Calculated properties

Compound; Symmetry; Theory; Magnetization M [μ_B/atom]
BaSrZrSnO6; F-43m; r2SCAN+rVV10; 0.0
Mg2IrSn; F-43m; r²SCAN; 0.0